Calculated properties

crystal	space group	method	theoretical largest Eg near the Fermi energy [eV]	theoretical energy separation between the highest filled and lowest empty states [eV]
Ca2SnSe4	Cmmm	r²SCAN+rVV10	0.888	0.706